DFT results

ZnSnSb2(100) [I-42d]/CdZnTe2(001) [P-4m2] [zincblende (100)] stack, fit 3 by HSE06 (remark: not checked against measurements) -> barrier height for holes going from ZnSnSb2 to CdZnTe2 0.57 eV, barrier height for electrons going from CdZnTe2 to ZnSnSb2 -0.60 eV
Co(111) [Fm-3m] contact on CaI2(0001) [P-3m1] by r2SCAN+rVV10 with HSE06 band edges (remark: this method failed a lab check: a barrier's change between two metals on one substrate) -> Schottky barrier height for electrons 0.88 eV, Schottky barrier height for holes 3.39 eV
Li2O(111) (antifluorite structure)–Pt(001) interface by r2SCAN+rVV10 (remark: this method failed a lab check: a work of adhesion's change between two substrates) -> work of separation 1.09 J/m², work of adhesion (limited to the metal's work of cohesion) 1.09 J/m², contact angle θ 124 degrees
Sr3V2O8(0001) [R-3m]/AlAs(110) [F-43m] stack by r2SCAN+rVV10 with HSE06 band edges -> barrier height for holes going from Sr3V2O8 to AlAs -2.66 eV, barrier height for electrons going from AlAs to Sr3V2O8 0.59 eV
K2PaF7(11-1) [C2/c] on top of Cu2WS4(001) [I-42m] by r2SCAN+rVV10 -> work of separation 0.19 J/m², minimum interfacial distance 3.10 Å, potential step due to the interface dipole -0.10 eV
Al0.625Ga0.375P/Al0.9375Ga0.0625As0.25P0.75 heterostructure on Al0.875Ga0.125P(001) by HSE06 + spin-orbit coupling -> barrier height for electrons going from Al0.625Ga0.375P to Al0.9375Ga0.0625As0.25P0.75 -0.171 eV, barrier height for holes going from Al0.625Ga0.375P to Al0.9375Ga0.0625As0.25P0.75 -0.030 eV, calculated band gap E_g of Al0.625Ga0.375P 2.227 eV, calculated band gap E_g of Al0.9375Ga0.0625As0.25P0.75 2.026 eV
K-terminated KMgF3(001) (cubic perovskite structure)–Ni(111) interface by r2SCAN+rVV10 (remark: this method failed a lab check: a work of adhesion's change between two substrates) -> work of separation 0.34 J/m², work of adhesion (limited to the metal's work of cohesion) 0.34 J/m², contact angle θ 150 degrees
Mo(110) [Im-3m] contact on CuGaS2(101) [I-42d] by r2SCAN+rVV10 with HSE06 band edges (remark: this method failed a lab check: a barrier's change between two metals on one substrate) -> Schottky barrier height for electrons 0.78 eV, Schottky barrier height for holes 1.40 eV
amorphous Ta0.9Al0.1O2.4/4H-SiC by r2SCAN with hybrid band edges (remark: a learned potential made the glass) -> valence band offset (VBO, barrier for holes from 4H-SiC into Ta0.9Al0.1O2.4) 2.372 eV
RuO2(110) [P42/mnm] on top of Pt(100) [Fm-3m] by r2SCAN+rVV10 -> work of separation 2.08 J/m², minimum interfacial distance 1.92 Å, work function of RuO2 minus that of Pt -0.35 eV
amorphous Tb1O1.29N0.14 on Si3Ge by dielectric-dependent PBE0 (remark: a learned potential made the glass; this method failed its lab check; 4f levels left out) -> calculated E_g (insulator) 4.132 eV
NiSi2 contact on Si(001) by r2SCAN -> specific interfacial energy 0.50 J/m²